Simulation summary

[r²SCAN+rVV10] substrate-free HfO2 film with a thickness of 8 cation layers, cut parallel to the (011) plane of the polar Pca21 crystal, polar axis c, with 1 × (O replaced by 2 Cl) on each face per 37 Å² cell (remark: not checked against measurements): relative energy of the parent bulk polymorph, referenced to bulk monoclinic P21/c = 44.8 meV per cation